First-principles data

With DFT-r2SCAN, we obtain for SrCaMgGa intermetallic in F-43m, #216 a calculated E<sub>g</sub> of 0.00 eV.
With DFT-r2SCAN, we obtain for TbCoSn<sub>2</sub> intermetallic in P-1, #2 (remark: 4f levels left out) a calculated E<sub>g</sub> of 0.00 eV.
With DFT-r2SCAN, we obtain for LaRu<sub>2</sub>GaC (lanthanum ruthenium gallium carbide) in Cmcm, #63 a mean energy of the filled gallium 4s states measured from the Fermi level of -6.98 eV, a Ga 4p electron count per atom (filled states) of 2.2, a mean energy of the filled gallium 4p states measured from the Fermi level of -2.79 eV, a C 2p electron count per atom (filled states) of 2.9 and a mean energy of the filled carbon 2p states measured from the Fermi level of -4.18 eV.
With DFT-r2SCAN, we obtain for Sr<sub>2</sub>AgGe (strontium silver germanide) in P2<sub>1</sub>/m, #11 a real part of the dielectric function at 633 nm of -2.5 and a dielectric loss factor ε″ at 633 nm wavelength of 15.
Calculations on Ti4Co3Rh in R-3m with DFT-r2SCAN yield a volume of 13.8 Å^3/atom.
Calculations on Hf<sub>2</sub>ZrPd<sub>9</sub> intermetallic in P4/mmm, #123 with DFT-r2SCAN yield a D(E<sub>F</sub>) of 0.20 per eV per atom.
Calculations on SrSnTeO6 in P-31c with DFT-r2SCAN yield an energy above the convex hull of 0.0 meV per atom, a cohesive energy per atom of 4.67 eV/atom, a density of 5.43 g/cm^3 and a formation energy with SOC of -1.950 eV/atom.
Calculations on Ba<sub>4</sub>Gd<sub>2</sub>Cd<sub>3</sub>S<sub>10</sub> (barium gadolinium cadmium sulfide) in Cmc2<sub>1</sub>, #36 with r²SCAN+rVV10 yield a Ba 5p electron count per atom (filled states) of 6.0, a centroid of the occupied Ba 5p PDOS (E<sub>VBM</sub> = 0) of -11.87 eV, a Gd 5d electron count per atom (filled states) of 1.8, a Gd 4f electron count per atom (filled states) of 7.1, a centroid of the occupied Gd 4f PDOS (E<sub>VBM</sub> = 0) of -4.05 eV and a Cd 4d electron count per atom (filled states) of 10.
Calculations on CaAlIrO<sub>6</sub> (calcium aluminum iridium oxide) in P-31c, #163 with DFT-r2SCAN yield an elastic tensor component C<sub>11</sub> of 246 GPa, an elastic tensor component C<sub>12</sub> of 113 GPa, an elastic tensor component C<sub>13</sub> of 69.6 GPa, an elastic tensor component C<sub>33</sub> of 124 GPa, an elastic tensor component C<sub>44</sub> of 47.2 GPa and an elastic tensor component C<sub>15</sub> of 21.2 GPa.
Calculations on Zr<sub>2</sub>Ru<sub>6</sub>B (zirconium ruthenium boride) in Fm-3m, #225 with DFT-r2SCAN yield a σ<sub>abs</sub>/V for a small spherical nanoparticle in water at λ = 400–700 nm of 10 μm²/μm³ and a σ<sub>abs</sub>/V for a small spherical nanoparticle in water at λ = 700–1350 nm of 4.8 μm²/μm³.
Calculations on SrYCoO<sub>4</sub> (strontium yttrium cobalt oxide) in P1, #1 with r²SCAN+U yield a volume of 11.9 Å^3/atom.
Calculations on Rh<sub>4</sub>Si<sub>3</sub>Sb in Pm, #6 with DFT-r2SCAN yield a worst-axis resistivity scaling figure of merit ρ<sub>0</sub> × λ of 84.5 ×10⁻¹⁶ Ω m².
With r²SCAN shifted to the HSE06 gap, we obtain for ZnIrTaO<sub>6</sub> (zinc iridium tantalum oxide) in P4<sub>2</sub>nm, #102 a zero-frequency electronic refractive index of 2.76, an optical dielectric constant of 7.60, a refractive index n (λ = 589 nm) of 3.45, a long-wavelength Δn of 0.071, an optical birefringence at 589 nm of 0.549 and an absorption threshold for vertical transitions at α = 1 μm⁻¹ of 1.57 eV.
With DFT-r2SCAN, we obtain for Ag<sub>14</sub>GaSn intermetallic in Amm2, #38 a mean Bader atomic volume of silver of 17.6 Å^3, a mean Bader atomic volume of gallium of 16.4 Å^3 and a mean Bader atomic volume of tin of 19.9 Å^3.
With r²SCAN shifted to the HSE06 gap, we obtain for CaSnP<sub>2</sub>O<sub>8</sub> in C2/m, #12 an absorption threshold for vertical transitions at α = 1 μm⁻¹ of 6.17 eV, a calculated onset energy in excess of the band gap E<sub>g</sub> of 0.67 eV, an absorption threshold for vertical transitions at α = 10 μm⁻¹ of 6.87 eV, an optical absorption coefficient for vertical transitions at a wavelength of 589 nm of 0.00 per μm and a η<sub>max</sub> of an ideal 0.5 μm thick solar cell (direct transitions only) of 0.0 %.
Calculations on double perovskite In<sub>2</sub>MnNiO<sub>6</sub> with r²SCAN+U shifted to the HSE06 gap yield a zero-frequency electronic refractive index of 2.36, an optical dielectric constant of 5.59, a refractive index n (λ = 589 nm) of 2.52, a long-wavelength Δn of 0.046, an optical birefringence at 589 nm of 0.061 and a V-number of 9.7.
With DFT-r2SCAN, we obtain for Ta<sub>3</sub>CrB<sub>8</sub> (tantalum chromium boride) in P6/mmm, #191 a magnitude of the Cr spin magnetic moment with spin-orbit coupling of 2.40 Bohr magnetons.
With r²SCAN+rVV10, we obtain for C10H10CdCl4N2 in C2/c a bulk/shear modulus ratio of 3.10, a longitudinal sound velocity of 4.16 km s⁻¹, a speed of sound (transverse waves) of 1.98 km s⁻¹, an average sound velocity of 2.22 km s⁻¹, a Debye temperature θ<sub>D</sub> of 294 K and a minimum lattice thermal conductivity κ<sub>min</sub> of 0.89 W m⁻¹ K⁻¹.
Calculations on Ti<sub>4</sub>CoCu intermetallic in P4/mmm, #123 with DFT-r2SCAN yield an ε″ (interband, 0.5 eV) of 63, an ε″ (interband, 0.75 eV) of 47, an ε″ (interband, 1 eV) of 35, an ε″ (interband, 1.25 eV) of 36, an ε″ (interband, 1.5 eV) of 32 and an ε″ (interband, 2 eV) of 29.
With DFT-r2SCAN, we obtain for HfTiZn<sub>2</sub> intermetallic in P4/mmm, #123 a CIELAB lightness L* of 79, a color coordinate a* of 1, a CIE 1976 b* coordinate of 5 and a C* (CIELAB color) of 5.
With DFT-r2SCAN, we obtain for Zr<sub>5</sub>TaZn<sub>4</sub> intermetallic in P4/mmm, #123 a mean Bader atomic volume of zirconium of 16.8 Å^3, a mean Bader atomic volume of tantalum of 24.8 Å^3 and a mean Bader atomic volume of zinc of 20.0 Å^3.
With r²SCAN+rVV10, we obtain for Sr<sub>5</sub>P<sub>8</sub> (strontium phosphide) in C2/m, #12 a conduction-band effective mass along b of 0.46 m_e, an electron effective mass at 16° from [101] of 0.55 m_e and an electron effective mass at 11° from [10−1] of 1.3 m_e.
Calculations on TiNiB<sub>4</sub> (titanium nickel boride) in P6/mmm, #191 with DFT-r2SCAN yield a modulus of the nickel nuclear quadrupole coupling e²Qq/h of 16.5 MHz, a Ni NQR frequency ν<sub>NQR</sub> (highest line) of 8.25 MHz, a V<sub>zz</sub> at the B nucleus of 1.08 ×10²¹ V/m², a B quadrupolar asymmetry parameter η<sub>Q</sub> of 0.00, a modulus of the boron nuclear quadrupole coupling e²Qq/h of 1.06 MHz and a B NQR frequency ν<sub>NQR</sub> (highest line) of 0.532 MHz.
With DFT-r2SCAN, we obtain for AgNiSnS<sub>4</sub> (silver nickel tin sulfide) in Imma, #74 a Ni–S nearest-neighbor distance of 2.34 Å, an Ag–S nearest-neighbor distance of 2.44 Å and a Sn–S nearest-neighbor distance of 2.53 Å.